Calculated properties

B1 magnesium oxide, (F_O + F_O) complex, charge +1, spin 1/2, about D2h symmetry, nucleus: Mg with 5 O at 2.04 to 2.10 Å and 1 F at 2.19 Å, 3.09 Å from the atom with the most spin, mean of 4 alike by r2SCAN on HSE06 geometries (remark: this charge is never the stable one; the isotropic part lacks core polarization) => isotropic part of the ²⁵Mg hyperfine tensor -9.45 MHz, b(²⁵Mg) = (A∥ − a)/2 -0.32 MHz
4H-silicon carbide, (Mg_Si + S_C) complex, 4H polytype, charge +1, spin 1/2, on the quasi-cubic site of C and the quasi-cubic site of Si, about C1 symmetry, nucleus: Mg with 4 C at 2.02 to 2.57 Å and 1 S at 2.36 Å, part of the defect, 2.1 Å from the atom with the most spin by DD-PBE0 on HSE06 geometries (remark: rough, as it's sensitive to the k-mesh; the isotropic part lacks core polarization) => isotropic part of the ²⁵Mg hyperfine tensor 6.51 MHz, b(²⁵Mg) = (A∥ − a)/2 -3.66 MHz
bixbyite indium oxide, (Hf_In + Mg_In) complex, charge +1, spin 1/2, on the In site with 6 O at a mean 2.18 Å and the In site with 6 O at a mean 2.19 Å, about C1 symmetry, nucleus: Mg with 6 O at 2.12 to 2.20 Å, part of the defect, 2.18 Å from the atom with the most spin by HSE06 (remark: the isotropic part lacks core polarization) => isotropic part of the ²⁵Mg hyperfine tensor 2.02 MHz, b(²⁵Mg) = (A∥ − a)/2 -0.23 MHz
theta-alumina, (Mg_Al + Si_Al) complex, charge +1, spin 1/2, on the Al site with 4 O at a mean 1.77 Å and the Al site with 6 O at a mean 1.93 Å, about C1 symmetry, nucleus: Mg with 6 O at 1.98 to 2.12 Å, part of the defect, 2.12 Å from the atom with the most spin by HSE06 (remark: HSE06, which gave the structure, may spread the hole too far; the isotropic part lacks core polarization) => isotropic part of the ²⁵Mg hyperfine tensor 1.61 MHz, b(²⁵Mg) = (A∥ − a)/2 -0.25 MHz